Simulation summary

Crystal	Space group	Case	Theory	Remark	Result
Cu2Al2S3O	Pm	-	PBEsol	-	modulus of rigidity (Hill average) 35.79 GPa; E_VRH 94.89 GPa; maximum phonon frequency at Γ (simulation cell) 539.2 1/cm; Poisson's ratio from the Hill-averaged bulk and shear moduli 0.326; longitudinal sound speed in the polycrystalline material 5.822 km s⁻¹; transverse acoustic velocity vT in polycrystalline form 2.961 km s⁻¹
In2Al3N4As	R3m	-	HSE06	-	V/N 14.4 Å3/atom
Fe2Ga2S5	P-3m1	[11-20] axis strained uniaxially by +1.2%	r2SCAN	not the ground state	largest local spin magnetic moment μ_spin 3.557 Bohr magnetons
MoNi2Ga	P4/mmm	on the lattice of MoNi2Al	LDA	-	DOS within ~0.2 eV of EF 0.829 states/eV per atom
MgLu2GeO6	R-3	-	PET-OMat-S (machine-learned potential)	-	lowest ω_opt(Γ) (< 0 if imaginary) 108.5 1/cm; mean phonon thermal conductivity κph at a temperature of 300 K 4.128 W m-1 K-1; phonon thermal conductivity κph in the plane normal to c at 300 K 4.716 W m-1 K-1; lattice thermal conductivity κL along c at 300 K 2.951 W m-1 K-1; mean phonon thermal conductivity κph at 300 K, excluding phonon-isotope scattering 4.143 W m-1 K-1
InAl2P3	I-4m2	-	HSE06	-	calculated bandgap energy 2.26 eV
Ti3Cr2	R-3m	-	PBEsol	-	DOS within ~0.2 eV of EF 1.025 states/eV per atom; modulus of rigidity (Hill average) 64.86 GPa; E_VRH 171.4 GPa; single-crystal elastic constant C11 248.9 GPa; single-crystal elastic constant C12 129.6 GPa; single-crystal elastic constant C13 105.2 GPa
YTi3	Cmcm	-	PBEsol	-	V/N 19.6 Å3/atom
Y3LuB4	Cm	-	PBEsol	without LO-TO splitting	top zone-centre optical mode 966 1/cm
ScInGaN3	P3m1	-	BLYP	-	calculated bandgap energy 1.49 eV
NiB4	R-3m	-	PBEsol	-	DOS within ~0.2 eV of EF 0.176 states/eV per atom; modulus of rigidity (Hill average) 164.0 GPa; E_VRH 407.2 GPa; single-crystal elastic constant C11 401.9 GPa; single-crystal elastic constant C12 137.6 GPa; single-crystal elastic constant C13 189.4 GPa
Ga2Al5As7	R3m	-	LDA	-	calculated bandgap energy 1.17 eV
TiTaWRu	P4mm	-	PBEsol	-	DOS within ~0.2 eV of EF 0.609 states/eV per atom; ⟨vF⟩ 4.531 10⁵ m/s; modulus of rigidity (Hill average) 98.88 GPa; E_VRH 261.2 GPa; single-crystal elastic constant C11 380.3 GPa; single-crystal elastic constant C12 192.7 GPa
Ba2Bi2O5	Ima2	-	MACE-MPA-0 (machine-learned potential)	without LO-TO splitting	top zone-centre optical mode 561 1/cm
CuMnAs	P4/nmm	-	HSE06	not the ground state; doubtful: it relaxed to a cell whose proportions differ from the given one's by over 8%	V/N 16.2 Å3/atom
ScIn2N3	P-3m1	-1% biaxial strain in the (0001) plane	LDA	-	calculated lowest direct band-gap energy E_dir 1.129 eV